PBEsol run on Li2Co2Rh2Ga5 intermetallic [Cmcm, No. 63] finished: volume = 12.8 Å³/atom
r2SCAN run on aluminum tin silicide (Al2SnSi2) [Amm2, No. 38] finished: volume = 20.6 Å³/atom